DFT results

1. UNi$_2$Si$_2$ [I4/mmm, no. 139]: r2SCAN meta-GGA shear modulus G 76 GPa, E 194 GPa
2. MgNiCuIn [F$\bar{4}$3m, no. 216]: r2SCAN meta-GGA shear modulus G 46 GPa, E 120 GPa
3. Sc$_2$Ni$_3$Si$_4$ [Cmce, no. 64]: GGA-PBE shear modulus G 70 GPa, E 182 GPa
4. pyroxene-type BiGaO$_3$: r2SCAN+rVV10 shear modulus G 45 GPa, E 117 GPa
5. MgCdV$_2$O$_6$ [P2$_1$/m, no. 11]: r2SCAN meta-GGA shear modulus G 31 GPa, E 86 GPa
6. fcc LaH$_3$: r2SCAN meta-GGA shear modulus G 33.1 GPa, E 87 GPa
7. TbPd2CuIn2 [P-3m1]: GGA-PBE shear modulus G 26 GPa, E 72 GPa
8. GdGaAl [P6$_3$/mmc, no. 194]: r2SCAN meta-GGA shear modulus G 53 GPa, E 128 GPa
9. Nd$_4$C$_6$H$_3$ [I$\bar{4}$3d, no. 220]: r2SCAN+rVV10 shear modulus G 62 GPa, E 157 GPa
10. Mo2BC [Cmcm]: r2SCAN meta-GGA shear modulus G 196 GPa, E 491 GPa; vs lab value: Young's modulus 460 GPa (orthorhombic)
11. RbKPtC$_2$ [P3m1, no. 156]: r2SCAN+rVV10 shear modulus G 19 GPa, E 49 GPa
12. K2Al2As2O7 [P-3m1]: r2SCAN+rVV10 shear modulus G 30 GPa, E 78 GPa